HSE06 hybrid DFT gives TaSb₂ (tantalum diantimonide) (space group Immm) a V/N of 24 Å^3/atom.

HSE06 hybrid DFT predicts that Ba4As2HBr (space group R-3m) has a calculated bandgap energy of 1.9 eV.

rVV10 gives GaIn2SbTe6 (space group Pm) an enthalpy of formation of -0.2 eV atom⁻¹.

r2SCAN meta-GGA gives B1 La1 Ni1 Rh2 (space group P4/mmm) an electrical resistivity at 300 K of 17 μΩ·cm.

r2SCAN meta-GGA predicts that Ca2 Pd1 (space group I4/mmm) (remark: doubtful) has an average DOS within approximately ±0.2 eV of the Fermi level of 0.536 states/eV per atom.

r2SCAN meta-GGA gives Hg4 Pb2 S3 Se3 (space group P1) ((001) in-plane biaxial strain of +2%) a V/N of 30 Å^3/atom.

DFT (PBEsol) predicts that Al1 In1 Mn1 (space group P4₂/mmc) (remark: not the ground state) has a density ρ of 6.070 g/cc, an average nearest-neighbor distance of 2.604 Å, an a of 4.423 Å, a unit-cell parameter c of 5.502 Å and an average of the 6 shortest interatomic distances from the In site of 2.653 Å.

MACE-MPA-0 (machine-learned potential) predicts that Ca3 O4 Zn1 (space group Cmmm) (remark: without LO-TO splitting) has a maximum zone-center phonon frequency (no LO-TO splitting) of 491 cm⁻¹.